Crystal & Symmetry & Case & Method & Result \\
\hline
Sc2Y2GaP5 & #166 & - & r2SCAN meta-GGA & density of states N(E) averaged over approximately E_F ± 0.2 eV 0.127 states/eV per atom \\
Au2Ge3 & #194 & - & rVV10 & density of states N(E) averaged over approximately E_F ± 0.2 eV 0.483 states/eV per atom \\
CaPt2AlSn & P4/nmm & +1% uniaxial strain along [110] & WC & density of states N(E) averaged over approximately E_F ± 0.2 eV 0.566 states/eV per atom \\
Mo4Ru3Al & Pmmm & on the lattice of Ti4Ru3Al & r2SCAN meta-GGA & density of states N(E) averaged over approximately E_F ± 0.2 eV 1.334 states/eV per atom \\
CrCu4 & #87 & - & r2SCAN meta-GGA & density of states N(E) averaged over approximately E_F ± 0.2 eV 0.413 states/eV per atom; electron spin polarization in an energy window around E_F 22.93 %; highest spin magnetic moment among all atomic sites 3.432 μB \\
UAu4Al & #216 & - & HSE06 hybrid DFT & density of states N(E) averaged over approximately E_F ± 0.2 eV 1.083 states/eV per atom; electron spin polarization in an energy window around E_F 87.09 %; highest spin magnetic moment among all atomic sites 2.708 μB \\
LaBi2 & Cmmm & - & DFT (PBEsol) & density of states N(E) averaged over approximately E_F ± 0.2 eV 0.525 states/eV per atom \\
LuNiZn4 & #216 & at the lattice parameters of LuRuZn4 & HSE06 hybrid DFT & density of states N(E) averaged over approximately E_F ± 0.2 eV 0.499 states/eV per atom \\
Y5LiIn4 & #123 & at p = 2 GPa & DFT (PBEsol) & density of states N(E) averaged over approximately E_F ± 0.2 eV 0.664 states/eV per atom \\
VMo6Cr & #65 & - & r2SCAN meta-GGA & density of states N(E) averaged over approximately E_F ± 0.2 eV 0.565 states/eV per atom; Hill shear modulus 118.9 GPa; aggregate Young's modulus Y (VRH) 309.9 GPa; VRH Poisson's ratio 0.303; longitudinal sound velocity v_l (polycrystalline) 6.659 km s⁻¹; polycrystalline shear wave velocity 3.540 km s⁻¹ \\
Sc2PtAl4Si2 & #139 & - & TPSS & density of states N(E) averaged over approximately E_F ± 0.2 eV 0.406 states/eV per atom \\
Ni3Au & P63/mmc & on the lattice of Ni3In & HSE06 hybrid DFT & density of states N(E) averaged over approximately E_F ± 0.2 eV 0.226 states/eV per atom; electron spin polarization in an energy window around E_F 5.21 %; highest spin magnetic moment among all atomic sites 0.997 μB \\